Computed values

an O vacancy with added N near the interface of amorphous SiO2 on amorphous InGaZnO4 (model 2), 1.2 Å into the amorphous InGaZnO4 from interface 1 / HISS (remark: one site in one model; the defect moves or rebonds away from this site; a nearby site is lower; a lower state of another sort isn't counted; a lower structure may be missing; includes a wider rearrangement of the stack; an unsure charge correction; not checked against measurements) / binding energy (positive if bound) relative to a free N atom (Fermi level at the VBM of amorphous InGaZnO4): 8.69 eV
oxygen vacancy after N addition in the near-interface region of Al2O3 (amorphous) on In2O3(001) (bixbyite), 4.7 Å past interface 1 into the bixbyite In2O3 / HISS (remark: one site in one model; the defect moves or rebonds away from this site; includes a wider rearrangement of the stack; not checked against measurements) / binding energy (positive if bound) relative to a free N atom (Fermi level at mid-gap of bixbyite In2O3): 2.03 eV